Simulation summary

formula, space group, system, method, remark, net magnetization [μB per atom], measured
BiVSe4, Cm, at 2 GPa, r2SCAN+rVV10, -, 0.12, -
LaFeO3, R-3c, spins alternating (0001) planes, PBEsol, -, 0.00, "LaFeO3 (orthorhombic perovskite, Pnma): saturation moment per atom = 0.0088 μB (single crystal, in a saturating field, weak ferromagnetic moment of canted antiferromagnet, bulk)"
Mo3FeN4, P2/m, -1.5% uniaxial strain along [010], PBE, -, 0.35, -
tetragonal Zn6MnV, P4/mmm, -0.8% (001) biaxial strain, AM05, doubtful, 0.20, -
tetragonal Ti3BaO6, P4/mmm, at 12 GPa, PBEsol, "doubtful: the run may have ended in a false, metastable or unconverged electronic or spin state", 0.17, -
hexagonal V3Si, P6_3/mmc, -, rSCAN, -, 0.27, -
orthorhombic NiCo5HfGe6, Cmm2, -, PBEsol, -, 0.03, -
orthorhombic Ga2CuGd, Cmmm, -, WC, -, 1.79, -
monoclinic TiNiNa2O4, P2/m, -0.75% (100) biaxial strain, PBEsol+U, -, 0.25, -
TlNiHf2F11, P-1, -, r2SCAN, -, 0.13, -
monoclinic Ni8PtMn3, C2/m, -, PBEsol, -, 1.15, -
orthorhombic Al2Cr2BaO7, Cmcm, -, PBE+U, -, 0.50, -